Calculated properties

[DFT-LDA] MgAlInS4 (space group No. 16) (remark: doubtful: it includes the strain energy of another functional's geometry): enthalpy of mixing ΔH_mix from the P-42m end members MgIn2S4 and MgAl2S4 = -4.224 meV per atom
[HSE06 hybrid DFT] YAlF6 (space group No. 225) (remark: doubtful): hole effective mass (harmonic mean over directions) = 3.753 m₀